CF2 adsorbed on Rh(111) by RPBE//rev-vdW-DF2 (remark: the same calculation in rev-vdW-DF2 missed its lab check) -> formation energy referenced to gas-phase HF, CH4 and H2 2.63 eV
amorphous InGaZnO4 of low density (5.24 g/cm³), Zn atom (bonded to 4 O; 3.70 Å from the defect) at an O vacancy holding one H (charge -1; as H on metal; the missing O was bonded to 1 Ga and 2 Zn; nearest metals Zn at 1.6 Å, Ga at 1.7 Å, Zn at 2.1 Å, Zn at 2.8 Å and Zn at 3.7 Å) by r²SCAN (remark: such values missed their lab check; a learned potential made the glass; it may ionize in a larger cell; metals trap two of the electrons, and in HSE06 such forms are almost never as stable as charge +1) -> QCC C_Q for Zn-67 24.3 MHz, η (EFG) 0.44